1. IrPTe (space group P213): PBEsol εs 23.9
2. GaAl6BN8 (space group F-43m): PBEsol εs 9.9
3. Sc2ZnSiO6 (space group R3): PBEsol εs 18.3
4. ordered In0.25Ga0.75N (space group Pmm2): PBEsol (remark: doubtful) εs 11.8